* LiTaN$_{2}$ [I4$_{1}$/amd]: DFT-r2SCAN ΔH$_{f}$ -1.3 eV/atom